crystal  space group  system  functional  cleaving energy [J/m^2]
monoclinic PdTiMoS6  Cm  freestanding sheet, 1 ML  PBE+D3(BJ)  0.57
rhombohedral YBiI6  R3  freestanding sheet, 1 ML  PBE+D3(BJ)  0.20